Calculated properties

compound; space group; case; functional; remark; per-interstitial energy change for a start instead from the site picked by a machine-learned interatomic potential [eV]
ScAl3; Pm-3m; randomly located hydrogen interstitial defects (H_i), defect-to-lattice-site ratio 5.8:100, DFT site search used to set the initial position; LDA on PBEsol geometries; the interstitials may not be on their most stable site; 0.05